Crystal, Symmetry, Case, Method, Remark, Result
subsurface interstitial H under the Si-terminated PtSi(011) surface, -, "axes b < a < c, the most weakly bound atom of an adsorbed layer of 10.1 H atoms/nm² (8 per cell), with the others left on the surface, most stable site up to 2.37 Å deep", r2SCAN+rVV10 on rescaled rev-vdW-DF2 geometries, "the same calculation in rev-vdW-DF2 missed its lab check on pure metals; reference state: metastable, as a structure with two adatoms bonded lies lower", E_rel with respect to H_ads 1.18 eV
BiSbTe3, P2/m, "manganese at the antimony position, atomically ordered alloy", DD-RSH-CAM, this charge state isn't settled, "nearest-neighbour distance d_NN of Mn (neighbour: Te), charge -1 2.96 Å; Δr(Mn) from the lattice site, q = -1 0.08 Å"
hydrogenated amorphous silicon carbide (SiC:H) with 42% H (modelled as Si40C44H60), -, "reaction Si-C + HBr → Si-Br + H-C of one molecule with one Si-C bond, at one 1.9 Å bond picked for a low transition state, with the attacked Si bonded to 4 C, and the leaving C to 4 Si at angles of 84°, 104° and 136° to the bond", PBE0-D3(BJ) on r2SCAN+rVV10 geometries, the glass is a bond-switching model; the molecule is no longer intact at the start, calculated zone-centre energy gap of the cell before the neighbouring molecule reacts 4.49 eV
Si-site Ga near the a-SiO2/a-InGaZnO4 interface, -, "1.9 Å from interface 1 in a-SiO2, coordinated by 4 O", HSE06 hybrid DFT, one site in one model, "M_tot (spin) for charge state -1 0.00 μB; shortest bond length of the Ga atom, to O, charge state -1 1.755 Å; IAO charge on the gallium atom (q = -1) 1.12 e"
α-cristobalite SiO2(101) surface with 4.9 NH2/nm², -, "band of the Si-N stretch of NH2 bonded to Si (one mode per cell) at the reacting site after the step N-H* + Hf(NEtMe)4 → N-Hf(NEtMe)3* + HNEtMe, cell area 1.6 nm²", r2SCAN+rVV10, not checked against measurements; one of several forms of this termination; the product may have lower forms, absolute IR intensity A per cell (E-field perpendicular to the surface) 4.0 km/mol
Al-site Ti near the a-Al2O3/a-InGaZnO4 interface, -, "0.5 Å from interface 2 in a-Al2O3, coordinated by 4 O", HSE06 hybrid DFT, one site in one model; shallow levels aren't counted, Fermi-level-independent charge state in the band gap of amorphous InGaZnO4 1 e
aqueous [Mo(C2H3O2)(H2O)5]²⁺ ion, -, "octahedral, quartet, ligand bound by 1 carboxyl O; ligand, in any protonation state: acetate", ωB97M-V/SMD//B3LYP-D4 with no outer waters, -, HOMO energy -9.136 eV; E_LUMO (possibly a diffuse state) 0.347 eV; solvation free energy (continuum model) -952.0 kJ mol⁻¹; μ about the COM 14.83 D
single Cl-for-O substitution in an amorphous oxide with cation composition In:Ga:Zn = 10:1:1, -, "O site with Ga–O = 1.84 Å and In–O = 2.04, 2.14 Å before defect formation", DD-PBE0, a learned potential made the glass; not checked against measurements; one site in one model; includes a lasting rearrangement of the glass, "Fermi level, counted upwards from the conduction band minimum, at which the ion takes two electrons and parts into a neutral O vacancy and a distant ion (charge +1) 0.07 eV"